First-principles data

With transition-state theory on RPBE, we obtain for an isolated Mo adatom on Co(0001) whose top layer contains Zn at a fraction of 1/4 (remark: not checked against measurements; the added element's arrangement is assumed; the prefactor is assumed, and may be tenfold off) a rate per path of exchange with a surface atom (25 °C) of 5.6e-11 s⁻¹, a rate per path of exchange with a surface atom (100 °C) of 2.7e-06 s⁻¹, a rate per path of exchange with a surface atom (250 °C) of 0.61 s⁻¹ and a rate per path of exchange with a surface atom (400 °C) of 560 s⁻¹. Calculations on one adsorbed Mo atom on an Al(100) substrate with transition-state theory on r²SCAN+rVV10 (remark: this method missed its lab check on barriers; the adatom is metastable, as it's lower once it enters or rearranges the surface; functionals disagree on its spin; the prefactor is assumed, and may be tenfold off; only a scale, as the barrier is under 3 kT) yield a rate per path of exchange with a surface atom (400 °C) of 7.2e+11 s⁻¹. With transition-state theory on PBEsol with r²SCAN+rVV10's prefactor, we obtain for an isolated Ru adatom on Ta(110) whose top layer contains Ga at a fraction of 1/4 (remark: not checked against measurements; the added element's arrangement is assumed; the prefactor is assumed, and may be tenfold off) a rate per path of exchange with a surface atom (25 °C) of 0.043 s⁻¹, a rate per path of exchange with a surface atom (100 °C) of 27 s⁻¹, a rate per path of exchange with a surface atom (250 °C) of 42000 s⁻¹ and a rate per path of exchange with a surface atom (400 °C) of 2.4e+06 s⁻¹. With transition-state theory on PBEsol with r²SCAN+rVV10's prefactor, we obtain for an isolated Co adatom on Cu(100) whose top layer contains Ni at a fraction of 1/4 (remark: not checked against measurements; the added element's arrangement is assumed; the prefactor is assumed, and may be tenfold off) a rate per path of exchange with a surface atom (25 °C) of 0.0086 s⁻¹, a rate per path of exchange with a surface atom (100 °C) of 7.6 s⁻¹, a rate per path of exchange with a surface atom (250 °C) of 17000 s⁻¹ and a rate per path of exchange with a surface atom (400 °C) of 1.3e+06 s⁻¹. Calculations on a lone Rh adatom on an Ag-doped Rh(111) surface (1/4 of top-layer sites substituted) with transition-state theory on RPBE with PBEsol's prefactor (remark: not checked against measurements; functionals disagree on its spin; the added element's arrangement is assumed; the prefactor is assumed, and may be tenfold off) yield a rate per path of exchange with a surface atom (25 °C) of 7.5e-09 s⁻¹, a rate per path of exchange with a surface atom (100 °C) of 9.8e-05 s⁻¹, a rate per path of exchange with a surface atom (250 °C) of 4.8 s⁻¹ and a rate per path of exchange with a surface atom (400 °C) of 1900 s⁻¹. Calculations on an isolated Ru adatom on W(110) whose top layer contains Co at a fraction of 1/4 with transition-state theory on PBEsol (remark: not checked against measurements; the added element's arrangement is assumed; the prefactor is assumed, and may be tenfold off) yield a rate per path of exchange with a surface atom (25 °C) of 2e-06 s⁻¹, a rate per path of exchange with a surface atom (100 °C) of 0.0087 s⁻¹, a rate per path of exchange with a surface atom (250 °C) of 120 s⁻¹ and a rate per path of exchange with a surface atom (400 °C) of 24000 s⁻¹. Calculations on an isolated Ru adatom on Mo(110) whose top layer contains Pb at a fraction of 1/4 with transition-state theory on PBEsol with r²SCAN+rVV10's prefactor (remark: not checked against measurements; the adatom is metastable, as it's lower once it enters or rearranges the surface; the added element's arrangement is assumed; the prefactor is assumed, and may be tenfold off) yield a rate per path of exchange with a surface atom (25 °C) of 170 s⁻¹, a rate per path of exchange with a surface atom (100 °C) of 16000 s⁻¹, a rate per path of exchange with a surface atom (250 °C) of 2.9e+06 s⁻¹ and a rate per path of exchange with a surface atom (400 °C) of 5.2e+07 s⁻¹. With transition-state theory on PBEsol with r²SCAN+rVV10's prefactor, we obtain for a single Ir adatom on Ir(111) with Sn in a quarter of its top layer (remark: not checked against measurements; the added element's arrangement is assumed; the prefactor is assumed, and may be tenfold off) a rate per path of exchange with a surface atom (25 °C) of 0.55 s⁻¹, a rate per path of exchange with a surface atom (100 °C) of 160 s⁻¹, a rate per path of exchange with a surface atom (250 °C) of 100000 s⁻¹ and a rate per path of exchange with a surface atom (400 °C) of 3.7e+06 s⁻¹.